{"formula": "Hf2GaN", "sg": "P63/mmc", "case": "(10-10) surface, 11.0 Å film", "xc": "r2SCAN", "work function [eV]": 3.96}
{"formula": "rhombohedral Fe3Ge2", "sg": "R-3m", "case": "(10-11) surface plane, 8.3 Å slab", "xc": "r2SCAN", "remark": "doubtful", "work function [eV]": 4.65}